Simulation summary

PBE0-D4//rev-vdW-DF2 run on solid Cu(S2CNMe2)2, molecular crystal, space group C2/c, Z = 4 in the primitive cell (remark: the same calculation in rev-vdW-DF2 missed its lab check on differences between like compounds; melting and decomposition are ignored; this method overstates metal-organics' vapor pressures, on average over tenfold; a very soft mode may overstate the entropy and pressure) finished: vapour pressure at 175 °C expressed as log₁₀(p/Pa) = 0.8
PBE0-D4//rev-vdW-DF2 run on condensed-phase (solid) Ga(iPr-guan)3, molecular crystal, space group P-1, Z = 2 in the primitive cell, hypothetical structure based on the In analogue (remark: the same calculation in rev-vdW-DF2 missed its lab check on differences between like compounds; melting and decomposition are ignored; this method overstates metal-organics' vapor pressures, on average over tenfold) finished: vapour pressure at 25 °C expressed as log₁₀(p/Pa) = -3.1, vapour pressure at 175 °C expressed as log₁₀(p/Pa) = 3.8, vapour pressure at 225 °C expressed as log₁₀(p/Pa) = 5.1, vapour pressure at 275 °C expressed as log₁₀(p/Pa) = 6.2, sublimation point at 1 Torr = 399 K
PBE0-D4//rev-vdW-DF2 run on solid Cr(C6H6FN)(CO)3 (C6H6FN has SMILES Nc1ccc(F)cc1), Pnma molecular crystal, 4 f.u. per primitive cell (remark: the same calculation in rev-vdW-DF2 missed its lab check on differences between like compounds; melting and decomposition are ignored; this method overstates metal-organics' vapor pressures, on average over tenfold; a very soft mode may overstate the entropy and pressure) finished: vapour pressure at 25 °C expressed as log₁₀(p/Pa) = -3.0, vapour pressure at 100 °C expressed as log₁₀(p/Pa) = 1.0, vapour pressure at 150 °C expressed as log₁₀(p/Pa) = 2.8, vapour pressure at 200 °C expressed as log₁₀(p/Pa) = 4.3, sublimation point at 1 Torr = 402 K
rev-vdW-DF2 run on solid Cr(C8H12BN)(CO)3 (C8H12BN has SMILES C1=CB2CCCCN2C=C1), molecular crystal, space group P21/c, 4 formula units per primitive cell (remark: this method missed its lab check on differences between like compounds; melting and decomposition are ignored; this method overstates metal-organics' vapor pressures, on average over tenfold; this functional's sublimation energies depend on the pseudopotentials) finished: vapour pressure at 25 °C expressed as log₁₀(p/Pa) = -3.2, vapour pressure at 100 °C expressed as log₁₀(p/Pa) = 0.7, vapour pressure at 150 °C expressed as log₁₀(p/Pa) = 2.5, vapour pressure at 200 °C expressed as log₁₀(p/Pa) = 3.9, sublimation point at 1 Torr = 412 K
rev-vdW-DF2 run on solid Fe2(C4H8Se2)(CO)6 (C4H8Se2 has SMILES CC(C[Se-])C[Se-]), molecular crystal, space group Pnma, 4 formula units per primitive cell (remark: this method missed its lab check on differences between like compounds; melting and decomposition are ignored; this method overstates metal-organics' vapor pressures, on average over tenfold; this functional's sublimation energies depend on the pseudopotentials) finished: vapour pressure at 25 °C expressed as log₁₀(p/Pa) = -1.0, vapour pressure at 50 °C expressed as log₁₀(p/Pa) = 0.4, vapour pressure at 100 °C expressed as log₁₀(p/Pa) = 2.6, vapour pressure at 150 °C expressed as log₁₀(p/Pa) = 4.2, sublimation point at 1 Torr = 362 K
r2SCAN+rVV10//rev-vdW-DF2 run on solid Ni(C6H14NO)2 (SMILES of C6H14NO: CN(C)C(C)(C)C[O-]), molecular crystal of Pbca symmetry, primitive cell containing 4 formula units (remark: the same calculation in rev-vdW-DF2 missed its lab check on differences between like compounds; melting and decomposition are ignored) finished: vapour pressure at 125 °C expressed as log₁₀(p/Pa) = -0.7
r2SCAN-D4//rev-vdW-DF2 run on solid Ni(C8H16N3S2)2 (C8H16N3S2 has SMILES CCN(CC)C([S-])=NC(=S)N(C)C), molecular crystal, space group P21/c, Z = 2 in the primitive cell (remark: the same calculation in rev-vdW-DF2 missed its lab check on differences between like compounds; melting and decomposition are ignored; this method overstates metal-organics' vapor pressures, on average over tenfold; a very soft mode may overstate the entropy and pressure) finished: vapour pressure at 25 °C expressed as log₁₀(p/Pa) = -13.5, vapour pressure at 275 °C expressed as log₁₀(p/Pa) = 2.4, vapour pressure at 325 °C expressed as log₁₀(p/Pa) = 4.0, vapour pressure at 375 °C expressed as log₁₀(p/Pa) = 5.3, sublimation point at 1 Torr = 540 K
rev-vdW-DF2 run on solid Pt(C10H5F7NO)2 (C10H5F7NO has SMILES [O-]C(=Cc1ccccn1)C(F)(F)C(F)(F)C(F)(F)F), molecular crystal, space group P21/c, Z = 2 in the primitive cell, hypothetical structure based on the Pd analogue (remark: this method missed its lab check on differences between like compounds; melting and decomposition are ignored; this method overstates metal-organics' vapor pressures, on average over tenfold; a very soft mode may overstate the entropy and pressure; this functional's sublimation energies depend on the pseudopotentials) finished: vapour pressure at 25 °C expressed as log₁₀(p/Pa) = -9.3, vapour pressure at 175 °C expressed as log₁₀(p/Pa) = -0.1, vapour pressure at 225 °C expressed as log₁₀(p/Pa) = 1.8, vapour pressure at 275 °C expressed as log₁₀(p/Pa) = 3.3, sublimation point at 1 Torr = 509 K
PBE0-D4//rev-vdW-DF2 run on solid-phase Mn(C9H9S)(CO)3, molecular crystal, space group P21/m, Z = 2 in the primitive cell (remark: the same calculation in rev-vdW-DF2 missed its lab check on differences between like compounds; melting and decomposition are ignored; this method overstates metal-organics' vapor pressures, on average over tenfold) finished: vapour pressure at 25 °C expressed as log₁₀(p/Pa) = 0.4, vapour pressure at 50 °C expressed as log₁₀(p/Pa) = 1.6, vapour pressure at 100 °C expressed as log₁₀(p/Pa) = 3.6, vapour pressure at 150 °C expressed as log₁₀(p/Pa) = 5.2, sublimation point at 1 Torr = 334 K
PBE0-D4//rev-vdW-DF2 run on solid Fe(C8H7F3NOS)2 (C8H7F3NOS has SMILES Cc1nc(C=C([O-])C(F)(F)F)sc1C), molecular crystal, space group C2/c, Z = 4 in the primitive cell (remark: the same calculation in rev-vdW-DF2 missed its lab check on differences between like compounds; melting and decomposition are ignored; this method overstates metal-organics' vapor pressures, on average over tenfold) finished: vapour pressure at 25 °C expressed as log₁₀(p/Pa) = -6.3, vapour pressure at 150 °C expressed as log₁₀(p/Pa) = 1.3, vapour pressure at 200 °C expressed as log₁₀(p/Pa) = 3.1, vapour pressure at 250 °C expressed as log₁₀(p/Pa) = 4.6, sublimation point at 1 Torr = 445 K
rev-vdW-DF2 run on solid Gd(C5HMe4)3 (C5HMe4 has SMILES Cc1c(C)c(C)[cH-]c1C), molecular crystal, space group R-3, Z = 2 in the primitive cell, hypothetical structure based on the Y analogue (remark: this method missed its lab check on differences between like compounds; melting and decomposition are ignored; this method overstates metal-organics' vapor pressures, on average over tenfold; this functional's sublimation energies depend on the pseudopotentials) finished: vapour pressure at 25 °C expressed as log₁₀(p/Pa) = -8.8, vapour pressure at 200 °C expressed as log₁₀(p/Pa) = 0.8, vapour pressure at 250 °C expressed as log₁₀(p/Pa) = 2.4, vapour pressure at 300 °C expressed as log₁₀(p/Pa) = 3.6, sublimation point at 1 Torr = 515 K
PBE0-D4//rev-vdW-DF2 run on solid Au(C12H27P)(C6H9) (C12H27P has SMILES CC(C)(C)P(C(C)(C)C)C(C)(C)C, C6H9 has SMILES [C-]#CC(C)(C)C), molecular crystal, Pna2₁ (No. 33), 4 formula units per cell (remark: the same calculation in rev-vdW-DF2 missed its lab check on differences between like compounds; melting and decomposition are ignored; this method overstates metal-organics' vapor pressures, on average over tenfold; a very soft mode may overstate the entropy and pressure) finished: vapour pressure at 25 °C expressed as log₁₀(p/Pa) = -4.1, vapour pressure at 150 °C expressed as log₁₀(p/Pa) = 2.3, vapour pressure at 200 °C expressed as log₁₀(p/Pa) = 3.9, vapour pressure at 250 °C expressed as log₁₀(p/Pa) = 5.2, sublimation point at 1 Torr = 417 K
rev-vdW-DF2 run on solid In(Me)3, molecular crystal, space group R3 (remark: this method missed its lab check on differences between like compounds; melting and decomposition are ignored; this method overstates metal-organics' vapor pressures, on average over tenfold; this functional's sublimation energies depend on the pseudopotentials) finished: vapour pressure at -75 °C expressed as log₁₀(p/Pa) = -0.6
r2SCAN+rVV10//rev-vdW-DF2 run on solid Ga2(C4H11OSi)2(CH2SiMe3)4 (C4H11OSi has SMILES C[Si](C)(C)C[O-], CH2SiMe3 has SMILES C[Si](C)(C)[CH2-]), molecular crystal, space group P-1, Z = 2 in the primitive cell (remark: the same calculation in rev-vdW-DF2 missed its lab check on differences between like compounds; melting and decomposition are ignored) finished: vapour pressure at 25 °C expressed as log₁₀(p/Pa) = -7.1, vapour pressure at 150 °C expressed as log₁₀(p/Pa) = 1.1, vapour pressure at 200 °C expressed as log₁₀(p/Pa) = 3.2, vapour pressure at 250 °C expressed as log₁₀(p/Pa) = 4.8, sublimation point at 1 Torr = 447 K
PBE0-D4//rev-vdW-DF2 run on solid C4HF10Sb (SMILES FC(F)(F)[C](F)(F)[SbH][C](F)(F)C(F)(F)F), molecular crystal, P21/c, Z = 4 (primitive cell), ordered model of the disordered structure (remark: the same calculation in rev-vdW-DF2 missed its lab check on differences between like compounds; melting and decomposition are ignored) finished: vapour pressure at -100 °C expressed as log₁₀(p/Pa) = -0.4, vapour pressure at -50 °C expressed as log₁₀(p/Pa) = 3.3, vapour pressure at 0 °C expressed as log₁₀(p/Pa) = 5.5, vapour pressure at 25 °C expressed as log₁₀(p/Pa) = 6.4, sublimation point at 1 Torr = 205 K
r2SCAN+rVV10//rev-vdW-DF2 run on solid Zn2(C17H32N3)2(Et)2 (C17H32N3 has SMILES CCN(CC)C(=NC1CCCCC1)[N-]C1CCCCC1), molecular crystal, space group P-1 (remark: the same calculation in rev-vdW-DF2 missed its lab check on differences between like compounds; melting and decomposition are ignored; a very soft mode may overstate the entropy and pressure) finished: vapour pressure at 25 °C expressed as log₁₀(p/Pa) = -9.4, vapour pressure at 125 °C expressed as log₁₀(p/Pa) = -1.8, vapour pressure at 175 °C expressed as log₁₀(p/Pa) = 0.7, vapour pressure at 225 °C expressed as log₁₀(p/Pa) = 2.7, sublimation point at 1 Torr = 482 K
PBE0-D4//rev-vdW-DF2 run on solid Fe(C5F5)(C5H5) (C5F5 has SMILES Fc1c(F)c(F)[c-](F)c1F), molecular crystal, space group P21/m, Z = 2 in the primitive cell (remark: the same calculation in rev-vdW-DF2 missed its lab check on differences between like compounds; melting and decomposition are ignored; this method overstates metal-organics' vapor pressures, on average over tenfold) finished: vapour pressure at 0 °C expressed as log₁₀(p/Pa) = 2.4, vapour pressure at 25 °C expressed as log₁₀(p/Pa) = 3.4, vapour pressure at 50 °C expressed as log₁₀(p/Pa) = 4.3, vapour pressure at 100 °C expressed as log₁₀(p/Pa) = 5.6, sublimation point at 1 Torr = 267 K